{"formula": "monoclinic BaMgYWO₆", "sg": "Cm", "xc": "GGA-PBEsol", "E_f [eV per atom]": -2.7}
{"formula": "Y2Ge2O7", "sg": "P21/m", "xc": "SOGGA11", "remark": "doubtful: it includes the strain energy of another functional's geometry", "E_f [eV per atom]": -2.3}
{"formula": "monoclinic Ca₄PBiBr₂", "sg": "P2/m", "xc": "LDA", "E_f [eV per atom]": -1.6}
{"formula": "Ba3Br2Cl4", "sg": "Amm2", "xc": "r²SCAN+D3(BJ)-ATM", "E_f [eV per atom]": -2.9}
{"formula": "Zr4CuZn", "sg": "P4/mmm", "xc": "LDA", "remark": "doubtful: it includes the strain energy of another functional's geometry", "E_f [eV per atom]": -0.1}
{"formula": "hexagonal Cu₃P", "sg": "P6₃22", "xc": "MACE-MPA-0 (machine-learned potential)", "E_f [eV per atom]": 0.1, "experimental value": "Cu3P (P63cm): formation enthalpy -36.2 kcal/mol (298 K)"}
{"formula": "trigonal Nb₅WC₃N₃", "sg": "P3m1", "xc": "LDA", "E_f [eV per atom]": -1.0}
{"formula": "trigonal TiTa₂W₃", "sg": "P3̄m1", "xc": "SCAN+rVV10", "E_f [eV per atom]": -0.1}
{"formula": "cubic Sc₃Ge", "sg": "Pm3̄m", "xc": "SevenNet-0 (machine-learned potential)", "E_f [eV per atom]": -0.5}
{"formula": "monoclinic Sc₂TaNbO₈", "sg": "C2", "xc": "r²SCAN+D3(BJ)-ATM", "remark": "doubtful: it includes the strain energy of another functional's geometry", "E_f [eV per atom]": -3.4}
{"formula": "monoclinic CsGeF₃", "sg": "P2₁/m", "xc": "r²SCAN", "E_f [eV per atom]": -2.7}
{"formula": "cubic Na₃PSe₄", "xc": "r²SCAN", "E_f [eV per atom]": -0.9}
{"formula": "triclinic MgCdSe₂", "sg": "P1", "xc": "PET-MAD-S 1.6 (machine-learned potential)", "E_f [eV per atom]": -1.1}
{"formula": "monoclinic In₄As₃P", "sg": "Cm", "xc": "PET-MAD-S 1.6 (machine-learned potential)", "E_f [eV per atom]": -0.4}
{"formula": "tetragonal Pt₄Pd₃Al", "sg": "I4/mmm", "xc": "BEEF-vdW", "E_f [eV per atom]": -0.4}
{"formula": "IrB4", "sg": "R-3m", "xc": "RPA@r²SCAN", "E_f [eV per atom]": 0.1}
{"formula": "monoclinic Mg₂SnGe₂O₈", "sg": "C2/m", "xc": "PBEsol+D3(BJ)", "remark": "doubtful: it includes the strain energy of another functional's geometry", "E_f [eV per atom]": -2.1}
{"formula": "TiPd5Sb", "sg": "P4/mmm", "xc": "HSE", "E_f [eV per atom]": -0.7}
{"formula": "triclinic Au₂ZnGeTe₂Se₂", "sg": "P1", "xc": "PET-MAD-S 1.6 (machine-learned potential)", "E_f [eV per atom]": -0.2}
{"formula": "monoclinic ScAs₃Se₄Te₂", "sg": "Cm", "xc": "r²SCAN+D3(BJ)", "E_f [eV per atom]": -0.5}
{"formula": "1T-MnSe₂", "sg": "P3̄m1", "xc": "r²SCAN+rVV10", "E_f [eV per atom]": -0.7, "experimental value": "MnSe2 (Pa-3): formation enthalpy -180.5 kJ/mol, or -0.62359 eV/atom (298 K)"}
{"formula": "monoclinic Mo₄SSe₅Te₂", "sg": "Pm", "xc": "LDA", "remark": "doubtful: it includes the strain energy of another functional's geometry", "E_f [eV per atom]": -0.6}
{"formula": "rhombohedral MgAl₂B₂O₇", "sg": "R32", "xc": "N12", "E_f [eV per atom]": -2.8}
{"formula": "rhombohedral MgZn₄Se₃Te₂", "sg": "R3m", "xc": "GGA-PBEsol", "E_f [eV per atom]": -0.6}
{"formula": "rhombohedral Y₃C", "sg": "R3̄m", "xc": "MACE-MPA-0 (machine-learned potential)", "E_f [eV per atom]": -0.2}
{"formula": "trigonal VTaNbC₃", "sg": "P3̄m1", "xc": "GGA-PBEsol", "E_f [eV per atom]": -0.6}
{"formula": "monoclinic RbO₂Cl", "sg": "C2/c", "xc": "LDA", "remark": "doubtful: it includes the strain energy of another functional's geometry", "E_f [eV per atom]": -0.9}
{"formula": "K2Na2SSe", "sg": "P4mm", "xc": "PET-OMat-S (machine-learned potential)", "E_f [eV per atom]": -1.1}
{"formula": "trigonal Sr₂Ni₃", "sg": "P3̄m1", "xc": "PET-OMat-S (machine-learned potential)", "E_f [eV per atom]": -0.1}
{"formula": "rhombohedral ZnSc₂HfO₆", "sg": "R3̄", "xc": "MACE-MPA-0 (machine-learned potential)", "E_f [eV per atom]": -3.1}
{"formula": "rhombohedral CdHfO₃", "sg": "R3̄", "xc": "SCAN+rVV10", "E_f [eV per atom]": -2.9}
{"formula": "monoclinic W₃CuAl₂", "sg": "P2/m", "xc": "PET-OMat-S (machine-learned potential)", "E_f [eV per atom]": 0.1}